| crystal | space group | system | method | remark | result |
|---|---|---|---|---|---|
| delafossite PdCoO2 | R-3m | - | HSE06 | - | N(E) within ~0.4 eV of E_F 0.080 states/eV per atom |
| orthorhombic Ca5Sn2Sb | Fmmm | - | rev-vdW-DF2 | - | N(E) within ~0.4 eV of E_F 0.343 states/eV per atom |
| tetragonal MgTiRhPt | P-42m | - | AM05 | doubtful | N(E) within ~0.4 eV of E_F 0.694 states/eV per atom |
| MnCoPdNi | P42/mmc | Au substituting for Co, 1 in 8 | r2SCAN | - | N(E) within ~0.4 eV of E_F 0.568 states/eV per atom; spin polarisation near the Fermi level -50.09 %; net spin magnetization integrated over the cell 52.83 μ_B; maximum atom-resolved spin moment 3.930 μ_B |
| Y4PtSe2S | P2/m | Lu substituting for Y (next to 1 Pt, 2 S and 3 Se), 1 in 16 | N12 | - | N(E) within ~0.4 eV of E_F 0.546 states/eV per atom |
| monoclinic Zr2Mo3Si4 | P21/c | neutral Ar(i) defect, 36-atom cell | r2SCAN | - | N(E) within ~0.4 eV of E_F 0.518 states/eV per atom |
| cubic ZrNi4In | F-43m | - | vdW-DF-C09 | - | N(E) within ~0.4 eV of E_F 0.846 states/eV per atom |
| AlB2-type YSi2 | - | Re(Y) defect, 25% Re | PBEsol | - | N(E) within ~0.4 eV of E_F 0.416 states/eV per atom |
| hexagonal Hf4SiN3 | P63/mmc | neutral V(Hf) defect (6-fold site), 48-atom cell | PBEsol | doubtful | N(E) within ~0.4 eV of E_F 0.260 states/eV per atom |
| PtCoO2 | R-3m | Re substituting for Co, 1 in 7 | LDA | doubtful | N(E) within ~0.4 eV of E_F 0.491 states/eV per atom; spin polarisation near the Fermi level -3.16 %; net spin magnetization integrated over the cell 2.281 μ_B |
| 1T-NbS2 | P-3m1 | - | rev-vdW-DF2 | - | N(E) within ~0.4 eV of E_F 0.533 states/eV per atom |
| PdAu2Ag5 | Pbam | neutral Au vacancy, 32-atom cell | WC | - | N(E) within ~0.4 eV of E_F 0.289 states/eV per atom |